{"compound": "(111)-oriented bixbyite In2O3 with a bare surface", "system": "F atom (bonded to 3 In of the surface) of reacted F2 (split into 2 × F (on In)), adsorption density 0.56 nm⁻²", "method": "HSE06 ΔSCF on r2SCAN+rVV10 geometries", "remark": "its lab check passed, but had no case like this; other products may be lower", "core-level F 1s binding energy (from the vacuum level of the adsorbate-free surface, calibrated to one measured line) [eV]": 690.44}
{"compound": "clean W(110)", "system": "F atom (in F4W; bonded to W, and to W of the surface; F-W 1.99 Å, F-surface W 2.12 Å) of the adsorbed product of the step WF5* → WF4* + F* (earlier: WF6 dissociates at its bond to F), adsorption density 0.88 nm⁻²", "method": "r2SCAN ΔSCF on r2SCAN+rVV10 geometries", "remark": "its lab check passed, but had no case like this; the product may have lower forms", "core-level F 1s binding energy (from the Fermi level, calibrated to one measured line) [eV]": 685.18}
{"compound": "hydroxylated anatase TiO2(001), with 4.7 terminal OH per nm²", "system": "F atom (bonded to Ti of the surface) of intact adsorbed ClF3, coverage 0.78 per nm²", "method": "PBEsol ΔSCF on r2SCAN+rVV10 geometries", "remark": "its lab check passed, but had no case like this; the real surface's full reconstruction is left out; partly dissociated, with a bond stretched by over 18%", "core-level F 1s binding energy (from the vacuum level of the adsorbate-free surface, calibrated to one measured line) [eV]": 689.80}
{"compound": "amorphous HfO2 with 6.7 F per nm²", "system": "surface F atom (bonded to Hf; 1.8 Å below the adsorbate-free surface's top heavy atom) beside intact adsorbed H2S, coverage 0.84 per nm²", "method": "HSE06 ΔSCF on r2SCAN+rVV10 geometries", "remark": "its lab check passed, but had no case like this; one small patch, and a learned potential made the glass; the surface is metastable, as it has a lower form", "core-level F 1s binding energy (from the vacuum level of the adsorbate-free surface, calibrated to one measured line) [eV]": 690.35}
{"compound": "partially F-terminated AlN(0001) (three F to every four top Al atoms)", "system": "F atom (bonded to W; F-W 1.80 Å; one of 3 alike) of intact adsorbed WF6, adsorption density 1.00 nm⁻²", "method": "HSE06 ΔSCF on r2SCAN+rVV10 geometries", "remark": "its lab check passed, but had no case like this; the slab has an unscreened polarization field; the slab's own field lowers the top's lines by roughly 0.55 eV against the substrate's; a bond of the surface opens; less sure, as electrons probably drifted into a level that the hole pulls down", "core-level F 1s binding energy (from the vacuum level of the adsorbate-free surface, calibrated to one measured line) [eV]": 693.36}
{"compound": "amorphous Al2O3 surface at a coverage of 7.2 F atoms per nm²", "system": "F atom (bonded to 2 Al of the surface; F-surface Al 1.75 to 1.78 Å) of reacted F2 (split into 2 × F (on Al)), adsorption density 0.90 nm⁻²", "method": "r2SCAN ΔSCF on r2SCAN+rVV10 geometries", "remark": "its lab check passed, but had no case like this; one small patch, and a learned potential made the glass; the surface is metastable, as it has a lower form; other products may be lower", "core-level F 1s binding energy (from the vacuum level of the adsorbate-free surface, calibrated to one measured line) [eV]": 695.09}
{"compound": "bare GaN(10-10)", "system": "F atom (in F3S; bonded to S; F-S 1.56 Å; one of 2 alike) of reacted SF6 (split into F3S (on N), F (on N) and 2 × F (on Ga)), coverage 1.01 per nm²", "method": "r2SCAN ΔSCF on r2SCAN+rVV10 geometries", "remark": "its lab check passed, but had no case like this; other products may be lower; less sure, as electrons probably drifted into a level that the hole pulls down", "core-level F 1s binding energy (from the vacuum level of the adsorbate-free surface, calibrated to one measured line) [eV]": 692.19}
{"compound": "pristine β-Si3N4(0001)", "system": "F atom (in C2F2; bonded to C; F-C 1.35 Å) of reacted hexafluorobutadiene (split into C2F3 (on N and Si), C2F2 (on N and Si) and F (on Si)), adsorption density 0.67 nm⁻²", "method": "r2SCAN ΔSCF on r2SCAN+rVV10 geometries", "remark": "its lab check passed, but had no case like this; the surface is metastable, as it has a lower form; other products may be lower", "core-level F 1s binding energy (from the vacuum level of the adsorbate-free surface, calibrated to one measured line) [eV]": 692.03}
{"compound": "clean Ru(0001)", "system": "F atom (bonded to Ti, and to Ru of the surface; F-Ti 1.91 Å, F-surface Ru 2.13 Å) of intact adsorbed TiF4, adsorption density 0.99 nm⁻²", "method": "RPBE ΔSCF on r2SCAN+rVV10 geometries", "remark": "its lab check passed, but had no case like this", "core-level F 1s binding energy (from the Fermi level, calibrated to one measured line) [eV]": 684.06}
{"compound": "α-cristobalite SiO2(101) with 2.4 OSiMe3 and 2.4 OH per nm²", "system": "F atom (bonded to Si; one of 2 alike) of intact adsorbed SiF2, coverage 0.61 per nm²", "method": "HSE06 ΔSCF on r2SCAN+rVV10 geometries", "remark": "its lab check passed, but had no case like this; one of several forms of this termination; at best metastable, as a reacted form is lower", "core-level F 1s binding energy (from the vacuum level of the adsorbate-free surface, calibrated to one measured line) [eV]": 690.57}
{"compound": "hydroxylated rutile SnO2(110) slab, 4.7 terminal OH and 4.7 μ-OH per nm²", "system": "F atom (in F5W; bonded to W) of the adsorbed product of the step O-H* + WF6 → O-WF5* + HF, adsorption density 0.78 nm⁻²", "method": "r2SCAN ΔSCF on r2SCAN+rVV10 geometries", "remark": "its lab check passed, but had no case like this; the product may have lower forms; less sure, as electrons probably drifted into a level that the hole pulls down", "core-level F 1s binding energy (from the vacuum level of the adsorbate-free surface, calibrated to one measured line) [eV]": 690.28}
{"compound": "GaAs(110) (clean surface)", "system": "F atom (bonded to Ga of the surface) of reacted XeF2 (split into Xe (with no bond to the surface), F (on Ga) and F (on As)), adsorption density 0.74 nm⁻²", "method": "PBEsol ΔSCF on r2SCAN+rVV10 geometries", "remark": "its lab check passed, but had no case like this; other products may be lower", "core-level F 1s binding energy (from the vacuum level of the adsorbate-free surface, calibrated to one measured line) [eV]": 688.21}
{"compound": "pristine β-Ga2O3(010)", "system": "F atom (in F4Mo; bonded to Mo; F-Mo 1.83 Å) of reacted MoF6 (split into F4Mo (on Ga and O) and 2 × F (on Ga)), adsorption density 0.73 nm⁻²", "method": "r2SCAN ΔSCF on r2SCAN+rVV10 geometries", "remark": "its lab check passed, but had no case like this; the surface is metastable, as it has a lower form; other products may be lower; less sure, as electrons probably drifted into a level that the hole pulls down", "core-level F 1s binding energy (from the vacuum level of the adsorbate-free surface, calibrated to one measured line) [eV]": 690.89}
{"compound": "clean Ir(111)", "system": "F atom (in F5W; bonded to W, and to Ir of the surface; one of 2 alike) of the adsorbed product of the step WF6 → WF5* + F*, adsorption density 0.98 nm⁻²", "method": "r2SCAN ΔSCF on r2SCAN+rVV10 geometries", "remark": "its lab check passed, but had no case like this; the product may have lower forms", "core-level F 1s binding energy (from the Fermi level, calibrated to one measured line) [eV]": 683.91}
{"compound": "bare Co(0001)", "system": "F atom (bonded to 3 Co of the surface; one of 2 alike) of the adsorbed product of the step WF5* → WF4* + F* (earlier: WF6 dissociates at its bond to F), coverage 1.19 per nm²", "method": "RPBE ΔSCF on r2SCAN+rVV10 geometries", "remark": "its lab check passed, but had no case like this; the product may have lower forms", "core-level F 1s binding energy (from the Fermi level, calibrated to one measured line) [eV]": 683.69}